crystal & symmetry & case & expt. & theory & remark & result \\
\hline
Ga5Al2SbAs6 & R3m & +1% uniaxial strain along [11-20] & - & hybrid DFT (HSE06) & - & mean atomic volume 23.9 Å3/atom \\
ordered LuAl0.5Ga0.5WO6 & P-3 & - & - & DD-r2SCANH & - & calculated bandgap energy 5.88 eV \\
LaAg2GeSi & I4mm & - & - & vdW-DF3-opt2 & - & formation enthalpy -0.49 eV atom⁻¹ \\
cinnabar HgTe & - & - & HgTe (F-43m): band gap = 0.0 eV (300 K) & DFT-LDA & - & calculated bandgap energy 0.35 eV \\
In2S & Cmcm & - & - & r2SCAN+D4+SOC & - & mean atomic volume 24.3 Å3/atom \\
SrMgSe4 & I222 & - & - & WC & - & CBM effective mass 0.32 m₀ \\
ordered Mg0.25Cd0.25Zn0.5S0.75Se0.25 & Cm & - & - & DFT (r2SCAN) & - & formation enthalpy -1.06 eV atom⁻¹ \\
Ba2AlNbO6 & Fm-3m & - & - & DFT (PBEsol) & without LO-TO splitting & highest optical phonon frequency at Γ 760 cm⁻¹ \\
Y3Sc2GaN6 & Cmmm & - & - & DFT (PBEsol) & - & formation enthalpy -1.52 eV atom⁻¹ \\
KRb3Sr4BiAs3 & I4mm & - & - & DFT (PBEsol) & - & mean atomic volume 40.1 Å3/atom \\
SrAl4S7 & C2/c & -1% uniaxial strain along [010] & - & DFT (r2SCAN) & - & mean atomic volume 24.3 Å3/atom \\
HfZr2VN2 & Amm2 & - & - & DFT (r2SCAN) & - & mean atomic volume 14.5 Å3/atom \\